RaSrPdO2F2 [I4mm] by DFT-r2SCAN → mean Bader basin volume (Ra) 26.0 Å³, mean Bader basin volume (Sr) 16.1 Å³, mean Bader basin volume (Pd) 19.3 Å³, mean Bader basin volume (O) 12.6 Å³, mean Bader basin volume (F) 15.2 Å³
La2Ni2Pd [P4/mbm] by DFT-r2SCAN → colour CIELAB (L*) 80, colour CIELAB (a*) -1, colour CIELAB (b*) 2, colour CIELAB (C*) 2
Fe3Ir [P2/m] by DFT-r2SCAN → absorption of a small sphere in water (400 to 700 nm) 14 μm²/μm³, absorption of a small sphere in water (700 to 1350 nm) 4.3 μm²/μm³
Hf5MnCo6 [Immm] by DFT-r2SCAN → nearest neighbours (Hf–Co) 2.65 Å, nearest neighbours (Mn–Co) 2.72 Å
Pt2CuAu [R-3m] by DFT-r2SCAN → mean Bader charge (Pt) -0.21 e, mean Bader charge (Cu) 0.39 e, mean Bader charge (Au) 0.04 e
Ti4IrPd [P4/mmm] by DFT-r2SCAN → states at Fermi level with spin-orbit coupling 0.52 per eV per atom
Pd2AgAu [Imma] by DFT-HSE06 → calculated band gap 0.00 eV
Mg8Cu2In [C2/m] by DFT-r2SCAN → field gradient Vzz (Cu) 1.09 ×10²¹ V/m², field gradient's asymmetry (Cu) 0.69, quadrupole coupling size (Cu) 5.79 MHz, highest NQR line (Cu) 3.12 MHz, field gradient Vzz (In) -3.00 ×10²¹ V/m², field gradient's asymmetry (In) 0.86
Ca3Au7Si4 [C2/m] by DFT-r2SCAN → states at the Fermi level per eV per atom of its element (Ca 3d) 0.27, states at the Fermi level per eV per atom of its element (Au 5d) 0.096, states at the Fermi level per eV per atom of its element (Si 3p) 0.43
LiSrPuBr6 [P-31c] by DFT-HSE06 → calculated band gap 3.43 eV
Sr2Pd3O8 [C2/m] by DFT-r2SCAN → distance to the next valence band 0.20 eV
SrCa2LaIn4 [R-3m] by DFT-r2SCAN → nearest neighbours (La–In) 3.36 Å, nearest neighbours (Ca–In) 3.37 Å, nearest neighbours (Sr–In) 3.41 Å
Tb3InN [Pm-3m] by DFT-r2SCAN → interband ε2 (0.5 eV) 0.01, interband ε2 (0.75 eV) 0.00, interband ε2 (1 eV) 0.20, interband ε2 (1.25 eV) 9.1, interband ε2 (1.5 eV) 15, interband ε2 (2 eV) 32
Tl2AgU2Te6 [C2/m] by r2SCAN+rVV10 → nearest neighbours (U–Te) 3.01 Å, nearest neighbours (Ag–Te) 3.08 Å, nearest neighbours (Tl–Te) 3.36 Å
Ca2Pd3Al5 [Ibam] by DFT-r2SCAN → permittivity at 633 nm (ε1) -10, permittivity at 633 nm (ε2) 14
Sr2EuBiO6 [R-3] by DFT-r2SCAN → magnetisation 0.46 T